First-principles data

1. Ga3NPAs (Imm2, #44): PBEsol+D3(BJ) formation energy per atom -0.3 eV atom⁻¹
2. AgScSe2 (P4/mmm): DFT (PBE) formation energy per atom -0.9 eV atom⁻¹
3. Ga5PAs3Sb (Cm, #8): LAK (remark: doubtful: it includes the strain energy of another functional's geometry) formation energy per atom -0.4 eV atom⁻¹
4. BiAlO4 (P3221, #154): DFT (PBEsol) formation energy per atom -1.5 eV atom⁻¹